Computed values

[HSE06] arsenopyrite-type iridium pernitride, (010) in-plane biaxial strain of +2.4%: lattice constant a = 4.917 Å, cell length b = 4.841 Å, c = 4.959 Å, density = 13.03 g/cm3, ⟨dNN⟩ = 1.626 Å, shortest N–X distance (X in the first shell) = 1.424 Å
[r2SCAN] magnesium boron nitride in #123: lattice constant a = 3.077 Å, c = 7.846 Å, density = 2.810 g/cm3, ⟨dNN⟩ = 1.749 Å, shortest Mg–X distance (X in the first shell) = 2.016 Å, maximum distance from Mg to its first-shell neighbors = 2.248 Å [lab value: Mg3BN3 (hexagonal, Mg3BN3(I), low-pressure phase, P63/mmc): density 2.39 g/cm³]